crystal & system & functional & shortest N bond length at the most stable site at the domain wall [angstrom] & Bader charge of N at its most stable site at the domain wall [e] & shortest bond length of N in the energetically favoured domain [angstrom] & QB(N), lower-energy domain [e] \\
\hline
N-doped 180° (010) domain wall (N on the O site) in the polar orthorhombic Pca2_1 phase of HfO2 & with the tetragonal pattern reversed and the polar layers in register, which is locally Pbca, at +1% biaxial strain across the polar axis, charge -1, defect at (0.25, 0.25, 0.25) of the non-polar parent's cell, 4-fold O site, one defect per 53 Å² of wall & r2SCAN+rVV10 & 2.11 & -1.73 & 2.09 & -1.74 \\